Calculated properties

[rev-vdW-DF2] Ru_Hf in free-standing monolayer 1T-HfS2 (remark: an unsure charge correction; such values missed their lab check): (2+/+) defect level above the top of the valence band = -1.13 eV, (2+/+) defect level below the bottom of the conduction band = 2.35 eV, Fermi-level position of the +2/+1 charge-state transition, with the vacuum level as zero = -7.65 eV
[DFT (r2SCAN)] β-Si3N4, arsenic atom occupying a nitrogen lattice site, on the N site with 3 Si neighbours at a mean 1.73 Å, net spin 0 μB at charge +2 and 1 μB at charge +1 (remark: one charge is never the lowest (negative U); this method missed its lab check): (2+/+) defect level above the top of the valence band = 0.98 eV, (2+/+) defect level below the bottom of the conduction band = 4.01 eV
[hybrid DFT (HSE06)] Si2CN4 in No. 41, aluminum interstitial (remark: a lower state may be missing; the carriers may be the host's own; a charge may not be stable; the host's gap may be too narrow; this method missed its lab check): (-/3-) defect level above the top of the valence band = 4.69 eV, (-/3-) defect level below the bottom of the conduction band = 1.12 eV
[hybrid DFT (HSE06)] Ga_Mo defect in a free-standing 2H-MoS2 monolayer (remark: a charge is only barely stable; such values missed their lab check): (-/2-) defect level above the top of the valence band = 2.21 eV, (-/2-) defect level below the bottom of the conduction band = 0.01 eV, Fermi-level position of the -1/-2 charge-state transition, with the vacuum level as zero = -4.17 eV